Computed values

According to r²SCAN, Mg_{Si}–V_{C} in 4H-silicon carbide [P63mc] (4H polytype, charge 0, Cs symmetry, atom: the defect's Mg, with 3 C as neighbours) has an Einstein frequency along the stiffest axis (all other atoms fixed) of 401 1/cm, a second-highest vibrational wavenumber from the single-atom partial Hessian (all other atoms frozen) of 377 1/cm and a lowest principal Einstein frequency of the atom with the rest of the lattice held fixed of 267 1/cm.